Simulation summary

compound & space group & case & theory & remark & result \\
\hline
Al$_{2}$Co & Cmcm & - & PET-OMat-S (machine-learned potential) & - & lowest zone-center optical phonon frequency (negative if imaginary) 144.7 cm⁻¹ \\
NaYSeTe & I212121 & +1.6% biaxial strain in the (001) plane, other dimensions held & PBEsol & doubtful: it relaxed to a cell whose proportions differ from the given one's by over 8% & energy relative to the unstrained structure 4.152 meV per atom; average of the two in-plane principal stresses (tension taken as positive) 1.267 GPa \\
InAu$_{4}$Lu & Cmmm & - & r2SCAN & - & V/N 19.2 Å³ per atom \\
WSr$_{2}$CO$_{6}$ & P$\bar{1}$ & - & PBEsol & doubtful & conduction-band effective mass 0.36 m_e \\
Al$_{3}$As$_{2}$Bi & P3m1 & - & HSE06 & - & calculated energy gap 0.61 eV \\
SeO$_{2}$ & C2/c & - & rev-vdW-DF2 & - & lowest zone-center optical phonon frequency (negative if imaginary) 107.2 cm⁻¹ \\
SnZnCu$_{2}$S$_{4}$ & P$\bar{4}$2m & -3.6% biaxial strain in (001), no Poisson relaxation & PET-OMAD-S (machine-learned potential) & - & lowest zone-center optical phonon frequency (negative if imaginary) 47.46 cm⁻¹ \\
Ba2IrZnO6 & Fm-3m & - & MS-B86bl & not the ground state & V/N 13.6 Å³ per atom \\
ordered BaZn$_{0.5}$Cd$_{0.5}$ & P4/mmm & - & PET-OMat-S (machine-learned potential) & - & c$_{44}$ 15.87 GPa; Poisson's ratio (Voigt–Reuss–Hill average) 0.224; polycrystalline P-wave velocity 2.808 km s⁻¹; v$_{t}$ (polycrystal) 1.676 km s⁻¹; Debye characteristic temperature from elastic data 165.5 K \\
InSbNAs & R3m & keeping the InGaNAs lattice & PBEsol & - & calculated energy gap 0.00 eV \\
Co$_{2}$CaGe$_{2}$ & Fmmm & - & MACE-MPA-0 (machine-learned potential) & - & highest Gamma-point phonon wavenumber of the calculated cell 269.7 cm⁻¹ \\
MoNbAs$_{2}$ & Imm2 & - & AM05 & - & V/N 16.4 Å³ per atom \\
MgAl2HfO6 & R3 & on the lattice of MgSc2HfO6 & HSE06+BSE & - & n(589 nm) with excitonic effects 2.018 \\
Al2B5N6P & R3m & +1.5% biaxial strain in the (0001) plane & r2SCAN & - & lowest zone-center optical phonon frequency (negative if imaginary) 116.6 cm⁻¹ \\
TiMo2NbC4 & Pmm2 & - & PBEsol & - & lowest zone-center optical phonon frequency (negative if imaginary) 96.47 cm⁻¹ \\
AlLu$_{2}$Si$_{2}$ & Immm & - & MACE-MPA-0 (machine-learned potential) & - & ΔH$_{f}$ -0.70 eV per atom \\